DFT results

| crystal | system | functional | remark | C44 [GPa] | C55 [GPa] | C66 [GPa] |
|---|---|---|---|---|---|---|
| Pca2₁ HfO2 with 6.25% Y on cation sites, compensated by vacancies on 1.56% of O sites | (111) film at -1% biaxial strain, one quasi-random Hf30Y2O63 cell, single domain, axis 1 the long one and 3 along the polarization as counted from fluorite | LDA | not checked against measurements | 91 | 93 | 132 |
| polar orthorhombic (Pca21) HfO2 with Gd on 12.5% of the cation sites and Ta on 12.5% of the cation sites | stress-free, one quasi-random Hf24Gd4Ta4O64 cell, single domain, axis 1 the long one and 3 along the polarization as counted from fluorite | r2SCAN | not checked against measurements | 88 | 78 | 122 |
| polar orthorhombic (Pca21) ZrO2 with Zn on 3.12% of the cation sites and compensating vacancies on 1.56% of the O sites | (111) film at +2% biaxial strain, one quasi-random Zr31ZnO63 cell, single domain, axis 1 the long one and 3 along the polarization as counted from fluorite | r²SCAN+rVV10 | not checked against measurements | 71 | 57 | 91 |
| polar orthorhombic (Pca21) HfO2 with Ta on 12.5% of the cation sites and compensating vacancies on 3.12% of the cation sites | stress-free, one quasi-random Hf27Ta4O64 cell, single domain, axis 1 the long one and 3 along the polarization as counted from fluorite | r²SCAN+rVV10 | not checked against measurements | 90 | 94 | 134 |
| polar Pca2₁ phase of HfO2 with 25 cat.% Ce | stress-free, one quasi-random Hf24Ce8O64 cell, single domain, axis 1 the long one and 3 along the polarization as counted from fluorite | r2SCAN | not checked against measurements | 80 | 70 | 101 |
| polar orthorhombic (Pca21) Hf0.5Zr0.5O2 with Ba on 3.12% of the cation sites and compensating vacancies on 1.56% of the O sites | (001) film at -2% biaxial strain, one quasi-random Zr16Hf15BaO63 cell, single domain, axis 1 the long one and 3 along the polarization as counted from fluorite | LDA | not checked against measurements | 91 | 98 | 137 |
| polar orthorhombic (Pca21) Hf0.5Zr0.5O2 with N on 3.12% of the anion sites and compensating vacancies on 1.56% of the O sites | stress-free, one quasi-random Hf16Zr16O61N2 cell, single domain, axis 1 the long one and 3 along the polarization as counted from fluorite | LDA | not checked against measurements | 86 | 92 | 126 |
| polar Pca2₁ phase of Hf0.5Zr0.5O2 with 6.25 cat.% Ti | (001) film at 0% biaxial strain, one quasi-random Hf15Zr15Ti2O64 cell, single domain, axis 1 the long one and 3 along the polarization as counted from fluorite | r²SCAN+rVV10 | not checked against measurements | 90 | 85 | 129 |
| polar orthorhombic (Pca21) HfO2 with uncompensated vacancies on 1.56% of the O sites | (111) film at -2% biaxial strain, Hf32O63 cell, single domain, axis 1 the long one and 3 along the polarization as counted from fluorite | LDA | not checked against measurements | 99 | 111 | 154 |
| Pca2₁ ZrO2 with 3.12% Mg on cation sites, compensated by vacancies on 1.56% of O sites | (001) film at -2% biaxial strain, one quasi-random Zr31MgO63 cell, single domain, axis 1 the long one and 3 along the polarization as counted from fluorite | LDA | not checked against measurements | 80 | 92 | 132 |
| Gd- and Ta-codoped o-HfO2 (Pca2₁), Gd at 6.25% and Ta at 6.25% of the cation sublattice | stress-free, one quasi-random Hf28Gd2Ta2O64 cell, single domain, axis 1 the long one and 3 along the polarization as counted from fluorite | PBEsol | not checked against measurements | 88 | 88 | 128 |
| polar orthorhombic (Pca21) HfO2 with Y on 6.25% of the cation sites and F on 3.12% of the anion sites | stress-free, one quasi-random Hf30Y2O62F2 cell, single domain, axis 1 the long one and 3 along the polarization as counted from fluorite | r2SCAN | not checked against measurements | 93 | 87 | 128 |
| polar orthorhombic (Pca21) Hf0.5Zr0.5O2 | (111) film at -2% biaxial strain, one quasi-random Hf16Zr16O64 cell, single domain, axis 1 the long one and 3 along the polarization as counted from fluorite | PBEsol | not checked against measurements | 89 | 98 | 137 |
| polar orthorhombic (Pca21) ZrO2 with Si on 6.25% of the cation sites | (001) film at -3% biaxial strain, one quasi-random Zr30Si2O64 cell, single domain, axis 1 the long one and 3 along the polarization as counted from fluorite | r²SCAN+rVV10 | not checked against measurements | 87 | 97 | 133 |
| ZrO2 in the polar orthorhombic Pca2_1 phase | (101) film at -1% biaxial strain, single domain, axis 1 the long one and 3 along the polarization as counted from fluorite | LDA | not checked against measurements | 90 | 99 | 138 |
| polar orthorhombic (Pca21) ZrO2 with Bi on 6.25% of the cation sites and compensating vacancies on 1.56% of the O sites | stress-free, one quasi-random Zr30Bi2O63 cell, single domain, axis 1 the long one and 3 along the polarization as counted from fluorite | r2SCAN | not checked against measurements | 81 | 73 | 105 |